{"compound": "a shorted capacitor of polar (Pca21) HfO2 (001) between Mo(110) electrodes", "system": "8 cation planes thick, bcc Mo strained to fit the film, abrupt single-domain model, polarization counted from cubic fluorite, with 1/2 O added for each outermost cation at its top interface, at the bottom electrode", "method": "LDA on r2SCAN+rVV10 geometries", "remark": "the same calculation in r2SCAN+rVV10 missed its lab check; includes any change in the interface's bonding", "n-type SBH difference between polarization states (away from minus toward the electrode) [eV]": -0.51}
{"compound": "unsupported ultrathin film of alpha-phase Ga2O3 (corundum, R-3c) consisting of 10 cation layers parallel to (10-10)", "system": "indexing cell 5.0 Å × 5.0 Å × 13.4 Å, H2O uptake of 3 per 67 Å² per side", "method": "r2SCAN+rVV10", "remark": "not checked against measurements", "⟨dM–OH⟩ for surface μ_2-OH [angstrom]": 1.95, "mean Bader charge of surface μ_2-OH [e]": -0.64, "⟨dM–OH⟩ for surface μ_3-OH [angstrom]": 2.09, "mean Bader charge of surface μ_3-OH [e]": -0.67}
{"compound": "the reaction Mo(CH2CHCH2)Cp(CO)2* + H* → Mo(CH2CHCH2)(CO)2* + CpH* on Mo(111)", "method": "rev-vdW-DF2", "remark": "this method puts whole depositions too far uphill", "reaction energy with each species adsorbed separately [eV]": -0.32}
{"compound": "amorphous-phase HfO2", "system": "reaction Hf-O + H2S → Hf-SH + H-O of one molecule with one Hf-O bond, at one representative 2.28 Å Hf–O bond, attacked Hf coordinated by 8 O, leaving O by 4 Hf at 90°, 97° and 100° to that bond", "method": "rev-vdW-DF2 on r2SCAN+rVV10 geometries", "remark": "the same calculation in r2SCAN+rVV10 missed its lab check on reaction energies; a learned potential made the glass; other bonds change too; the search is unsure in glasses with a metal; the molecule falls apart with no barrier; includes a lasting rearrangement of the glass", "net reaction energy E_rxn (reference: molecule in vacuum and empty glass matrix, negative values favorable) [eV]": 4.46}
{"compound": "a-In–Ga–Zn–O with cation ratio In:Ga:Zn = 1:4:1", "system": "Ga atom (neighbours O at 1.81, 1.82, 1.89 and 1.90 Å; nearest metal In at 2.85 Å; 6.15 Å from the defect) at an O vacancy holding one H (charge 0; as H on metal; the missing O was bonded to 3 Ga; nearest metals Ga at 1.8 Å, Ga at 2.1 Å, Ga at 2.3 Å, Zn at 2.8 Å and Ga at 3.1 Å)", "method": "r2SCAN", "remark": "not checked against measurements; a learned potential made the glass; this method's Ga and In couplings were 30 to 70% too small in two measured radicals; the isotropic part lacks core polarization; this form is never the stable one in HSE06", "⁶⁹Ga isotropic hyperfine coupling constant [MHz]": 164, "⁶⁹Ga principal hyperfine coupling (smallest in magnitude) [MHz]": 160, "⁶⁹Ga hyperfine principal value (intermediate in magnitude) [MHz]": 160, "largest-magnitude principal value of the ⁶⁹Ga hyperfine tensor [MHz]": 172}
{"compound": "regular Hf atom (as a self-trapping site) near the interface of HfO2/SiO2 on Si(001)", "system": "in amorphous HfO2, 2.8 Å away from interface 3, which is the second interface between SiO2 and HfO2, with 5 bonds to O", "method": "r2SCAN", "remark": "one site in one model; shallow levels aren't counted", "charge state of lowest formation energy over the whole Si band gap [e]": 0.00}
{"compound": "unsupported 7-cation-layer ZrO2 (011) slab cleaved from the centrosymmetric orthorhombic Pbcn phase", "system": "clean slab, indexed to a 5.0 × 5.6 × 5.2 Å bulk cell", "method": "one-shot HSE06 on r2SCAN+rVV10 orbitals and geometries", "remark": "not checked against measurements; the Pbcn crystal isn't quite a minimum; it may have no barrier to the lower form; only metastable; the k-mesh can miss a band edge", "bulk-referenced electron affinity (average of the two surfaces) [eV]": 0.86}
{"compound": "reaction HCl* + O* → OH* + Cl* on Al/Cu-terminated θ-CuAl2(101)", "method": "RPBE//rev-vdW-DF2", "activation energy relative to the separately adsorbed reactants [eV]": 0.16}